First-principles data

W(NtBu)2(NMe2)2 adsorbed on hydroxylated hexagonal La2O3(0001), with 10.0 OH per nm², coverage 0.83 per nm², intact by rev-vdW-DF2//r2SCAN+rVV10 (remark: not checked against measurements; one of several forms of this termination; the surface is metastable, as it has a lower form; a bond of the surface opens) -> adsorption energy (negative if bound) -1.07 eV
SiHCl3 on clean amorphous InGaZnO4, coverage 0.86 per nm², intact by r2SCAN+rVV10 (remark: not checked against measurements; partly dissociated, with a bond stretched by over 18%; one small patch, and a learned potential made the glass; at best metastable, as a reacted form is lower in r2SCAN+rVV10) -> adsorption energy (negative if bound) -1.42 eV
SiH4 on the bare (111) surface of bixbyite Y2O3, coverage 0.52 per nm², intact by RPA+rSE@PBEsol//r2SCAN+rVV10 (remark: not checked against measurements) -> adsorption energy (negative if bound) -0.69 eV
atomic H adsorbed on amorphous SiO2 with 4.1 Si-CH3 per nm², coverage 0.69 per nm² by RPBE-D3//r2SCAN+rVV10 (remark: not checked against measurements; one small patch, and a learned potential made the glass; at best metastable, as a reacted form is lower in r2SCAN+rVV10) -> adsorption energy (negative if bound) -0.04 eV, adsorption energy (against half a free H2 molecule) 2.24 eV
Al(N(CH3)2)2F adsorbate on the (110) face of RhAl terminated by aluminum and rhodium by RPBE//rev-vdW-DF2 (remark: the same calculation in rev-vdW-DF2 missed its lab check) -> adsorption energy (negative if bound) -1.20 eV, formation energy (against Al(s), CH4(g), NH3(g), HF(g) and H2(g)) 1.78 eV
atomic H adsorbed on 4H-SiC(0001), with one H on each top Si atom, coverage 1.02 per nm² by r2SCAN+rVV10 (remark: not checked against measurements; at best metastable, as a reacted form is lower in r2SCAN+rVV10; a bond of the surface opens) -> adsorption energy (negative if bound) -0.13 eV, adsorption energy (against half a free H2 molecule) 2.20 eV
CF4 adsorbed on fluorinated monoclinic HfO2(-111), with 18.3 F per nm², coverage 0.76 per nm², intact by ωB97M-V//r2SCAN+rVV10 (remark: not checked against measurements; the surface is metastable, as it has a lower form) -> adsorption energy (negative if bound) -0.30 eV
HCOOH on Ru(0001) by r2SCAN+rVV10//rev-vdW-DF2 (remark: the same calculation in rev-vdW-DF2 missed its lab check) -> adsorption energy (negative if bound) -1.02 eV, formation energy (against H2O(g), CH4(g) and H2(g)) 1.23 eV
HCl adsorbed on bare anatase TiO2(101), coverage 0.86 per nm², intact by HSE06-D3//r2SCAN+rVV10 (remark: not checked against measurements) -> adsorption energy (negative if bound) -0.57 eV
AlMe2(OiPr) adsorbed on amorphous Si3N4 with 4.3 NH2 and 4.3 NH per nm², coverage 0.86 per nm², intact by HSE06-D3//r2SCAN+rVV10 (remark: not checked against measurements; one small patch, and a learned potential made the glass; counts from the monomer, though the vapour can be largely dimers; the surface is metastable, as it has a lower form) -> adsorption energy (negative if bound) -2.11 eV
C2H2 on Rh(111) by RPBE//rev-vdW-DF2 (remark: the same calculation in rev-vdW-DF2 missed its lab check) -> adsorption energy (negative if bound) -2.10 eV, formation energy (against CH4(g) and H2(g)) 2.44 eV
SiMe3(NHSiMe3) adsorbed on a free monolayer of MoS2, with one top S in 16 missing, coverage 0.72 per nm², intact by RPBE-D3//r2SCAN+rVV10 (remark: not checked against measurements) -> adsorption energy (negative if bound) -0.74 eV
CoCp(CO)2 adsorbed on TiN(111), with a full layer of NH in the places of the next N, coverage 1.08 per nm², intact by rev-vdW-DF2 (remark: not checked against measurements; an idealized termination) -> adsorption energy (negative if bound) -0.54 eV
SiH3(NMe2) adsorbed on Si0.5Ge0.5(100), with OH on each dimer's Si and H on its Ge, on alternate sides of the row, coverage 0.82 per nm², intact by HSE06-D3//r2SCAN+rVV10 (remark: not checked against measurements; one random arrangement of the alloy) -> adsorption energy (negative if bound) -0.75 eV
MoCl5 adsorbate on the mixed molybdenum/nitrogen termination of beta-Mo2N(001) by optB88-vdW//rev-vdW-DF2 (remark: the same calculation in rev-vdW-DF2 missed its lab check) -> adsorption energy (negative if bound) -6.73 eV, formation energy (against Mo(s), HCl(g) and H2(g)) -7.75 eV
clean ZrN(100) with adsorbed HfCl4, coverage 0.73 per nm², intact by vdW-DF2 (remark: the same calculation in r2SCAN+rVV10 missed its lab check) -> adsorption energy (negative if bound) -3.72 eV
Al3Sc(111) slab with Al/Sc termination carrying adsorbed Al(N(CH3)2)Cl2 by rev-vdW-DF2 (remark: this method missed its lab check) -> adsorption energy (negative if bound) -2.03 eV, formation energy (against Al(s), CH4(g), NH3(g), HCl(g) and H2(g)) -2.57 eV
HfI4 adsorbed on diamond(100)-(2×1), with one H on each dimer atom, coverage 0.99 per nm², intact by RPBE-D3//r2SCAN+rVV10 (remark: not checked against measurements) -> adsorption energy (negative if bound) -0.53 eV
atomic O adsorbed on Ge(111), with one Cl on each top Ge atom, coverage 0.80 per nm² by rev-vdW-DF2//r2SCAN+rVV10 (remark: not checked against measurements; a bond of the surface opens) -> adsorption energy (negative if bound) -4.42 eV, adsorption energy (against half a free O2 molecule) -1.34 eV
NbCl4 adspecies on the Si termination of NbSi2(10-12) by RPBE//rev-vdW-DF2 (remark: the same calculation in rev-vdW-DF2 missed its lab check) -> adsorption energy (negative if bound) -1.24 eV, formation energy (against Nb(s), HCl(g) and H2(g)) -3.79 eV
NH2 bound to hydroxylated α-Al2O3(0001), areal density of bridging OH 15.3/nm², coverage 0.73 per nm², intact by RPBE-D3//r2SCAN+rVV10 (remark: not checked against measurements) -> adsorption energy (negative if bound) -0.38 eV
SiI2 on Si/Ti-terminated Ti5Si3(0001) by RPBE//rev-vdW-DF2 (remark: the same calculation in rev-vdW-DF2 missed its lab check; the program warned about an electronic state; some starts fell apart, so it may be short-lived) -> adsorption energy (negative if bound) -2.80 eV, formation energy (against HI(g), SiH4(g) and H2(g)) -2.83 eV
EtNH2 adsorbed on bare Cu(111), coverage 1.14 per nm², intact by r2SCAN+rVV10 (remark: this method missed its lab check) -> adsorption energy (negative if bound) -1.04 eV
CO(ads) on the mixed Si–Ti termination of C54-TiSi2(131) (unit cell edges a < b < c) by optB88-vdW//rev-vdW-DF2 (remark: the same calculation in rev-vdW-DF2 missed its lab check) -> adsorption energy (negative if bound) -1.81 eV, formation energy (against CH4(g), H2O(g) and H2(g)) 0.82 eV
surface-bound I atom on Si-terminated NiSi2(111) by RPBE//rev-vdW-DF2 (remark: the same calculation in rev-vdW-DF2 missed its lab check) -> adsorption energy (negative if bound) -2.07 eV, formation energy (against HI(g) and H2(g)) -1.03 eV
SiBr2 adsorbed on Si-terminated Mo5Si3(110) by RPBE//rev-vdW-DF2 (remark: the same calculation in rev-vdW-DF2 missed its lab check) -> adsorption energy (negative if bound) -1.80 eV, formation energy (against HBr(g), SiH4(g) and H2(g)) -1.94 eV
surface-bound SiH3I on IrSi (011) in the b < a < c axis setting, Si-terminated by r2SCAN+rVV10//rev-vdW-DF2 (remark: the same calculation in rev-vdW-DF2 missed its lab check; some starts fell apart, so it may be short-lived) -> adsorption energy (negative if bound) -0.67 eV, formation energy (against SiH4(g), HI(g) and H2(g)) -1.37 eV
WF6 adsorbed on bare Co(0001), coverage 1.19 per nm², intact by vdW-DF2 (remark: the same calculation in r2SCAN+rVV10 missed its lab check; partly dissociated, with a bond stretched by over 18%) -> adsorption energy (negative if bound) 0.20 eV
Zr(NMe2)4 adsorbed on bare NiAl(110), coverage 1.08 per nm², intact by r2SCAN+rVV10 (remark: this method missed its lab check) -> adsorption energy (negative if bound) -2.54 eV
AlCl2I adsorbed on Al/Co-terminated CoAl(110) by rev-vdW-DF2 (remark: this method missed its lab check; a pose with a barely broken bond is lower; some starts fell apart, so it may be short-lived) -> adsorption energy (negative if bound) -2.45 eV, formation energy (against Al(s), HCl(g), HI(g) and H2(g)) -5.35 eV
AlMe2Cl adsorbed on bare bixbyite In2O3(111), coverage 0.56 per nm², intact by RPA+rSE@PBEsol//r2SCAN+rVV10 (remark: not checked against measurements; counts from the monomer, though the vapour can be largely dimers) -> adsorption energy (negative if bound) -2.85 eV
Ni(acac)2 adsorbed on Ni/Si-terminated NiSi(111) precovered with 2.6 H per nm², 1.54 nm² cell, acac: acetylacetonate by RPBE//rev-vdW-DF2 (remark: the same calculation in rev-vdW-DF2 missed its lab check on clean surfaces) -> adsorption energy (negative if bound) 0.43 eV